DFT results

Task: estimate the r2SCAN result for interstitial osmium in TiN (Fm-3m) (remark: not checked against measurements).
Answer: dissolution energy of Os, referenced to bulk Os 11.06 eV

Task: estimate the harmonic transition-state theory on rev-vdW-DF2 result for the reaction Si3H8* + F* → SiH3SiH2SiH2* + HF* on Ru/Si-terminated CsCl-type RuSi(110) precovered with 12.3 F per nm² (in-plane cell area 0.97 nm²) (remark: this method missed its lab check on clean surfaces' barriers; the surface itself rearranges; the layer rearranges into a lower form than its reference; an adsorbed state may be short-lived; it may split as it lands; the layer has a lower arrangement that the search missed; the barrier may be too high, as the path starts above the reactants' lowest state; may include a further rebuilding of the surface).
Answer: log10 of the forward rate constant in s⁻¹ at 200 °C, per site at unit coverages -5.7, log10 of the forward rate constant in s⁻¹ at 300 °C, per site at unit coverages -2.7 and log10 of the forward rate constant in s⁻¹ at 400 °C, per site at unit coverages -0.6

Task: estimate the RPBE result for S diffusion along the Σ9 (221)[1-10] symmetric tilt grain boundary in fcc Rh (remark: the same calculation in r2SCAN missed its lab check; may depend on the cell's width).
Answer: diffusion barrier of the S interstitial or interstitialcy along [11-4] 2.83 eV

Task: estimate the r2SCAN result for an O atom (bonded to 1 In and 3 Ga; to 1 In and 2 Ga without the defect; 2.65 Å from the defect) at an O vacancy holding one H (charge -1; as H on metal; the missing O was bonded to 4 Ga; nearest metals Ga at 1.4 Å, Ga at 1.8 Å, Ga at 2.3 Å, Ga at 2.5 Å and Ga at 3.3 Å) in amorphous In-Ga-O with In:Ga = 1:5 (remark: not checked against measurements; a learned potential made the glass; it may ionize in a larger cell; metals trap two of the electrons, and in HSE06 such forms are almost never as stable as charge +1; without the cell's charged background, about 0.2 eV higher per unit of positive charge; with the core hole its sign may differ).
Answer: ΔE_B(O 1s, initial state) with respect to the pristine-film O average -0.45 eV and initial-state oxygen 1s core-electron binding energy minus that of the same atom without the defect 0.01 eV

Task: estimate the RPBE result for an ordered alloy with O substituting for 1 of 8 N atoms in AlN (P6_3mc) (Al8N7O on the wurtzite lattice, uncharged Cm cell, pure shear on (10-10) toward [-12-10], all other stresses held at zero) (remark: not checked against measurements; the structure may change to another form before the highest stress; may be of another magnetic state; the cell distorts with no load, and only one orientation of that was followed; earlier instabilities weren't tested; the guest probably rearranges at a first, lower peak).
Answer: ideal shear strength (a later, higher peak of the true stress) 15.9 GPa

Q: What does optB86b-vdW on r²SCAN geometries give for substitutional iron on the silicon site in NbSi2 (P6_222) (chemical-potential range limited by precipitation of the pure elements or by vacancies forming spontaneously, without other compounds as competing phases) (remark: not checked against measurements)?
A: The solution energy of Fe under Nb-rich conditions, relative to bulk Fe is 0.73 eV and the solution energy of Fe under Si-rich conditions, relative to bulk Fe is 1.53 eV.

Q: What does r2SCAN give for V_O + Se near the interface of a-Al2O3 on a-InGaZnO4 (0.2 Å from interface 1 on the amorphous InGaZnO4 side) (remark: one site in one model; a metastable level in HSE06; the glass itself may hold the carrier; the passivant doesn't stay bonded at the defect; includes a wider rearrangement of the stack; an unsure charge correction; its depth differs with its charge; the same calculation in HSE06 missed its lab check)?
A: The trap energy E_T − E_V for the +6/+5 transition, with respect to the a-InGaZnO4 valence band is 0.48 eV and the trap energy E_T − E_V for the +3/+2 transition, with respect to the a-InGaZnO4 valence band is 0.53 eV.

Task: estimate the PBE0-D3(BJ)//ωB97X-D3(BJ) result for the gas-phase dissociation TeH(NEt2) → TeH + NEt2 (remark: not checked against measurements).
Answer: bond strength (BDE, 0 K) 1.56 eV